Computed values

Calculations on SiH₃CH₃(a) → SiH₂CH₃(a) + H(a) on Si-terminated t-WSi₂(112) predosed to a coverage of 16.9 F atoms/nm² (surface cell area 1.24 nm²) with rev-vdW-DF2 (remark: the layer has a lower arrangement that the search missed; the surface itself rearranges; counts from the reactant's rearranged layer; the top may be too high, as its layer is in a higher form than the reactant's; may include a further rebuilding of the surface) yield a d_TS(Si-H), breaking bond of 1.91 Å, a magnitude of the TS imaginary frequency with the slab atoms held fixed of 637 cm^-1, a net QTAIM charge on the adsorbate in the transition state of -0.06 e and a zero-point vibrational energy correction to the forward reaction barrier of -0.03 eV.